Calculated properties

According to HSE12+SOC, the (100) surface of MgLaZn2In (space group I-4m2) (8.8 Å film) has a calculated E_gap of 0.00 eV.